DFT results

## VGaF3 [Pm-3m], -1% biaxial strain in the (001) plane
HSE06 results
total magnetic moment per atom: 0.00 μB/atom

## Ag₃Fr₄NaS₄ [#12]
r2SCAN results
hole effective mass (harmonic mean over directions): 1.239 m_e

## N₃PZn₂ [#36], +1.2% uniaxial deformation along [100]
PBEsol results
CBM effective mass: 0.32 m_e

## N₂NiOSr₃ [#123], under biaxial strain of +1.5% in the (001) plane, other dimensions fixed
r2SCAN results
total magnetic moment per atom: 0.00 μB/atom

## Pb₂STe [#26]
AM05 results
volume per atom: 37.5 Å^3/atom

## In₅NiY [#123]
PET-OMat-S (machine-learned potential) results
bulk modulus: 61 GPa

## Nb2W7 [P-3m1]
HSE06 results
remark: doubtful
density of states within about 0.2 eV of the Fermi energy: 0.278 states/eV per atom

## 1T-SiTe₂, -2.4% uniaxial deformation along [11̄00]
LDA results
volume per atom: 26.0 Å^3/atom

## Kr [Im-3m]
rSCAN results
calculated E_gap: 8.04 eV
experiment: Kr (solid, Fm-3m): band gap 11.6 eV (single crystal)

## URuGa [P-62m], +0.75% uniaxial strain along [0001]
PET-OMat-S (machine-learned potential) results
volume per atom: 18.2 Å^3/atom

## F₈Ge₂Zr [#12], -0.5% uniaxial deformation along [010]
r²SCAN+rVV10 results
lattice constant a: 9.160 Å
b lattice parameter: 7.213 Å
c: 5.070 Å
ρ: 3.973 g/cm^3
mean NN distance: 1.962 Å
minimum first-shell distance around Zr: 2.015 Å

## AsIn₄N₂P [#38]
PBEsol results
volume per atom: 20.5 Å^3/atom

## BeHgZn2S4 [R3m]
PBEsol results
CBM effective mass: 0.16 m_e

## F₈TaTl [#38]
PBEsol results
E_onset (α = 10 μm⁻¹): 3.950 eV
R at 589 nm: 9.841 %
refractive index at a wavelength of 589 nm: 1.914
optical extinction coefficient at a wavelength of 589 nm: 0.022

## CuO₄Sc₂ [#139]
PBEsol+DMFT results
long-time d-shell moment in the paramagnet (maximum over sites): 0.225 Bohr magnetons
largest instantaneous d-shell magnetic moment: 0.807 Bohr magnetons
quasi-particle mass in units of the bare band mass: 2.118

## K2Sn4SeS7 [P1], +3% biaxial strain in the (010) plane
HSE06 results
calculated E_gap: 2.54 eV